Simulation summary

thermal ALD of CoSi on Co/Si-terminated CoSi(100) from CoH(PF3)4, then SiH2Cl2, doses: 10 Pa for 2 s then 100 Pa for 10 s, with 5 s purges | a mean-field microkinetic model on rev-vdW-DF2 (worse than guessing on published processes) (remark: this model missed its lab check; growth from the precursor alone may be false; no growth of CoSi; that may be false, as this functional puts deposition too far uphill) | net Co growth per cycle (100 °C) 0.00 atoms/nm² | net Si growth per cycle (100 °C) 0.00 atoms/nm² | net Co growth per cycle (200 °C) 0.00 atoms/nm² | net Si growth per cycle (200 °C) 0.00 atoms/nm²